DFT results

We ran r²SCAN+U+rVV10 on CoThCl6 (space group P2/c) and found that its theoretical density is 4.25 g/cm³ and its energy relative to the most stable decomposition products is 59 meV per atom.